Simulation summary

Within r2SCAN on HSE06 geometries, the F_O-C_Al complex in alpha-aluminum(III) oxide [R-3c, no. 167] (charge +1, spin 1/2, about C1 symmetry, nucleus: O with 1 C at 1.39 Å and 3 Al at 1.97 to 2.16 Å, 1.39 Å from the atom with the most spin) (remark: in a test radical the isotropic part was over 25% off the all-electron value) is found to have a Fermi contact hyperfine coupling a_iso of ¹⁷O of -22.5 MHz and a ¹⁷O dipolar hyperfine coupling T (A∥ = a_iso + 2T) of -14.0 MHz.